First-principles data

GGA-PBEsol predicts that a neutral Ga-on-Si antisite in Li2Ga2SiGe (P-4m2) (24-atom cell) has a density of states within about 0.4 eV of the Fermi level of 0.107 states/eV per atom.